Calculated properties

[GFN1-xTB (tight binding)] ordered Hf0.5Zr0.5V3N4 [#69] (remark: without LO-TO splitting): highest zone-center phonon frequency = 738 cm-1
[SevenNet-0 (machine-learned potential)] Cu8Ga intermetallic [#139] (remark: without LO-TO splitting): highest zone-center phonon frequency = 188 cm-1
[DFT-PBEsol] Ca2Ni2O5 (calcium nickel oxide) [#123] (remark: without LO-TO splitting): highest zone-center phonon frequency = 601 cm-1
[MACE-MPA-0+D3(BJ) (machine-learned potential)] Ag2CdSiSe4 [Pmn21] (remark: without LO-TO splitting): highest zone-center phonon frequency = 404 cm-1
[PET-OMAD-S+D3(BJ) (machine-learned potential)] Sb2S7 [#2] (remark: without LO-TO splitting): highest zone-center phonon frequency = 442 cm-1
[DFT-PBEsol] MnFe3S4 (manganese iron sulfide) [#111] (remark: without LO-TO splitting): highest zone-center phonon frequency = 452 cm-1
[hybrid DFT (HSE06)] Ti4B2SnPb [#10] (remark: without LO-TO splitting): highest zone-center phonon frequency = 666 cm-1
[hybrid DFT (HSE06)] ordered Zr1.5Ti0.5CSn [#156] (remark: without LO-TO splitting): highest zone-center phonon frequency = 593 cm-1
[PET-MAD-S 1.6 (machine-learned potential)] Pb2CdSnSe4 [P3m1] (remark: without LO-TO splitting): highest zone-center phonon frequency = 191 cm-1
[MACE-MPA-0 (machine-learned potential)] Sr2MgPb3 intermetallic [#8] (remark: without LO-TO splitting): highest zone-center phonon frequency = 197 cm-1
[MACE-MPA-0 (machine-learned potential)] CaZrO3 (calcium zirconium oxide) [#167] (remark: without LO-TO splitting): highest zone-center phonon frequency = 741 cm-1
[PET-OMAD-S (machine-learned potential)] Ca3PdGa3Ge2 (calcium palladium gallium germanide) [#189] (remark: without LO-TO splitting): highest zone-center phonon frequency = 250 cm-1
[rVV10] C6H8F4Hg2N2 [#2] (remark: without LO-TO splitting): highest zone-center phonon frequency = 3132 cm-1
[DFT-PBEsol] NiPdSi (nickel palladium silicide) [#129] (remark: without LO-TO splitting): highest zone-center phonon frequency = 437 cm-1
[PET-OMAD-S (machine-learned potential)] V7Ir intermetallic [#229] (remark: without LO-TO splitting): highest zone-center phonon frequency = 302 cm-1
[DFT (r2SCAN)] K4IrS4 (potassium iridium sulfide) [#12] (remark: not the ground state; without LO-TO splitting): highest zone-center phonon frequency = 380 cm-1
[PET-OMAD-S+D3(BJ) (machine-learned potential)] ScSeCl [Pmmn] (remark: without LO-TO splitting): highest zone-center phonon frequency = 325 cm-1
[DFT (r2SCAN)] YMgAsO [P4/nmm] (remark: without LO-TO splitting): highest zone-center phonon frequency = 470 cm-1
[hybrid DFT (HSE06)] Pd2InTe [P-6m2] (remark: without LO-TO splitting): highest zone-center phonon frequency = 177 cm-1
[r²SCAN+D3(BJ)] TaPt3S3Se5 [P3m1] (remark: without LO-TO splitting): highest zone-center phonon frequency = 330 cm-1
[SevenNet-0+D3(BJ) (machine-learned potential)] C6ClI2N3O6 [#5] (remark: without LO-TO splitting): highest zone-center phonon frequency = 1586 cm-1
[PET-OMat-S (machine-learned potential)] SmCuGe (samarium copper germanide) [#129] (remark: not the ground state; without LO-TO splitting): highest zone-center phonon frequency = 191 cm-1
[DFT (r2SCAN)] Lu [#194], [11-20] axis strained by +1.5%, remaining dimensions unchanged (remark: without LO-TO splitting): highest zone-center phonon frequency = 127 cm-1
[SevenNet-0 (machine-learned potential)] SrCuSi2 (strontium copper silicide) [#63] (remark: without LO-TO splitting): highest zone-center phonon frequency = 341 cm-1
[SevenNet-0 (machine-learned potential)] TiGa2 [Cmmm] (remark: without LO-TO splitting): highest zone-center phonon frequency = 229 cm-1
[PET-OMat-S (machine-learned potential)] ordered MnAl1.5Ga1.5 [#35] (remark: without LO-TO splitting): highest zone-center phonon frequency = 394 cm-1
[MACE-MPA-0 (machine-learned potential)] ScTlTe2O8 [#164] (remark: without LO-TO splitting): highest zone-center phonon frequency = 844 cm-1
[MACE-MPA-0 (machine-learned potential)] CaAl2P2 (calcium aluminum phosphide) [#194] (remark: without LO-TO splitting): highest zone-center phonon frequency = 403 cm-1
[hybrid DFT (HSE06)] RhPdP (rhodium palladium phosphide) [#129] (remark: without LO-TO splitting): highest zone-center phonon frequency = 479 cm-1
[DFT (r2SCAN)] Ag2AuIn4 intermetallic [#12] (remark: without LO-TO splitting): highest zone-center phonon frequency = 156 cm-1
[PET-OMat-S (machine-learned potential)] Ag2Zn3Tl3 intermetallic [#155] (remark: without LO-TO splitting): highest zone-center phonon frequency = 158 cm-1
[DFT-PBEsol] ordered La2Ni3AuSi0.5Ge3.5 [#121] (remark: without LO-TO splitting): highest zone-center phonon frequency = 305 cm-1